DFT results

* monoclinic ZrO2 (space group P21/c), Ta on Zr's site next to a vacancy of O, charge +1, on the O site with 4 Zr at 2.15 to 2.27 Å: r2SCAN (remark: such values missed their lab check, which had only other elements) Zr 3d EB(defective) − EB(pristine) in the initial-state picture for an atom 2.6 Å from the defect centre -0.13 eV, mean initial-state Zr 3d binding energy shift of 2 atoms at 2.7 Å from the defect centre, relative to the pristine crystal 0.01 eV, Zr 3d EB(defective) − EB(pristine) in the initial-state picture for an atom 3.8 Å from the defect centre 0.23 eV, Zr 3d EB(defective) − EB(pristine) in the initial-state picture for an atom 4.1 Å from the defect centre 0.24 eV
* zircon-type ZrSiO4, (F_{O} + N_{O}) complex, net charge 0 e: r2SCAN (remark: such values missed their lab check, which had only other elements) Zr 3d EB(defective) − EB(pristine) in the initial-state picture for an atom 2.0 Å from the defect centre -0.31 eV, Zr 3d EB(defective) − EB(pristine) in the initial-state picture for an atom 3.3 Å from the defect centre -0.50 eV, Zr 3d EB(defective) − EB(pristine) in the initial-state picture for an atom 3.4 Å from the defect centre 0.26 eV